Calculated properties

Formula  Case  Theory  Remark  Result
S at the Ir/TaN coincidence phase boundary, (111) plane of Ir against the N-terminated (0001) plane of WC-type TaN  solute on the most open Ir site, one per 1.02 nm², 16:13 cell match, 13.9° rotation, TaN strain 2.7% and 2.7%  DFT (r2SCAN)  not checked against measurements; an idealized interface, with no sites tried inside the TaN  segregation energy from a substitutional site in bulk Ir (negative if bound) -2.50 eV
Sn solute atom at the Σ3 (112) symmetric tilt grain boundary about [1-10] in fcc Ir  Ir substitutional site, 1.4 Å off the boundary plane, 1 solute/0.72 nm²  DFT (r2SCAN)  this method missed its lab check  segregation energy from a substitutional site in bulk Ir (negative if bound) -0.23 eV
chromium at the coincidence-lattice interface of iridium (111) with the titanium-terminated (111) face of TiN  area per solute 1.02 nm², supercell with 16:13 surface cells, rotation angle 13.9°, in-plane strains in TiN of 0.8% and 0.8%  DFT (r2SCAN)  not checked against measurements; an idealized interface, with no sites tried inside the TiN  segregation energy from a substitutional site in bulk Ir (negative if bound) (most stable site) 0.13 eV
Cu at the coincidence interface of Ir(111) with N-terminated wurtzite AlN(000-1)  one solute atom per 0.77 nm², matched at 4:3 surface cells, rotated by 30°, AlN strained by 1% and 1%  RPBE  not checked against measurements; an idealized interface, with no sites tried inside the AlN  segregation energy from a substitutional site in bulk Ir (negative if bound) (most stable site) -0.47 eV